LuOBr (P4/nmm, #129) / r2SCAN / mh* along the heaviest direction: 2.44 m0 / energy separation between the highest and second-highest valence bands at the VBM k-point: 0.09 eV / minimum interband spacing to the next-higher band over near-edge electron states: 0.25 eV / smallest energy separation to the next band among states near the valence band maximum: 0.01 eV / larger of the average electron and hole effective masses in r2SCAN: 1.81 m0 / heavier-to-lighter carrier mean effective mass ratio (r2SCAN): 3.37
ordered Rb3.5Na0.5ZnO3 (P-1, #2) / r2SCAN+rVV10 with independent particles and HSE06's gap, at 589 nm / Δn at 589 nm (for hν < direct Eg): 0.069 / sub-direct-gap refractive index n(589 nm): 1.80
Ta4PTe4 (Pmmn, #59) / r2SCAN+rVV10 / net magnetization: 0.00 μB/atom
CeThSi4 (P6/mmm, #191) / phonons alone in PBEsol, at 300 K / electron λ_mfp(300 K): 8.4 nm
Ba3NbCuAs4 (P2_1/m, #11) / HSE06 / enthalpy of formation: -0.99 eV/atom
CsYP2O7 (P21/c) / the static χ⁽²⁾, static, by perturbation theory / static second-harmonic d coefficient for like polarizations in the most favorable direction: 0.00 pm/V / powder d_eff in the static limit: 0.00 pm/V
Cd5Zr2S4Cl10 (P-3m1, #164) / HSE06+D3 / calculated minimum vertical gap between the valence and conduction bands: 2.50 eV / ρ: 4.14 g/cm3 / E_compound − E_competing phases: 19 meV per atom
Zr2PTe2 (P-3m1, #164) / r2SCAN+rVV10 / net magnetization: 0.00 μB/atom
UO2F2 (R-3m, #166) / HSE06 / calculated band-gap energy: 4.99 eV
RaGaReN4 (I-4, #82) / r2SCAN / calculated minimum vertical gap between the valence and conduction bands: 2.64 eV
Sr2BiTaO6 (Cmc2_1, #36) / r2SCAN, averaged at 300 K / ⟨mh*⟩: 4.80 m0
PdH (Fm-3m, #225) / PBEsol with the coupling to phonons / Sommerfeld coefficient: 3.06 mJ/(mol K²)
Co3AuN (Pm-3m) / r2SCAN / enthalpy of formation: 0.02 eV/atom
B1 YBi / r2SCAN / line resistivity at 8 nm linewidth and 300 K (square cross-section, r2SCAN): 98.9 μΩ-cm
TlAsO4 (I-4, #82) / HSE06 / enthalpy of formation: -0.95 eV/atom
PbLaAlTiO6 (R3, #146) / r2SCAN / enthalpy of formation: -3.05 eV/atom